Calculated properties

Task: estimate the MACE-MPA-0 (machine-learned potential) result for TaNb3P4 (C2) (remark: without LO-TO splitting).
Answer: highest-frequency Γ mode without LO–TO splitting 293 1/cm